First-principles data

Calculations on Ag1 K1 Te3 U1 in Cmcm, orthorhombic with r2SCAN+rVV10 yield a separation of the two highest valence bands in the VBM spin channel of 0.00 eV.
Calculations on As2 Mn1 Sr2 in Cmc2_1, orthorhombic with r2SCAN+rVV10 yield a separation of the two highest valence bands in the VBM spin channel of 0.01 eV.
With DFT-r2SCAN, we obtain for Li2 O4 Pu1 Rb2 in C2/m, monoclinic a separation of the two highest valence bands in the VBM spin channel of 0.02 eV.
With r2SCAN+rVV10, we obtain for MnSb2S4 in C2/m a separation of the two highest valence bands in the VBM spin channel of 0.15 eV.